Calculated properties

crystal, space group, case, method, remark, result
orthorhombic In2Ga3P4As, No. 44, -, MVS, doubtful, CBM effective mass 0.39 m0
tetragonal AgGaGeO4, No. 82, -, DFT (r2SCAN), -, CBM effective mass 0.33 m0
AlP, Cmc21, -, DFT (r2SCAN), -, mean atomic volume 20 Å^3/atom
chalcopyrite AgInSe2, I-42d, -3% uniaxial strain along [110], PET-OMAD-S (machine-learned potential), -, lowest q = 0 optical phonon frequency ν_opt (minus sign if imaginary) 20.07 1/cm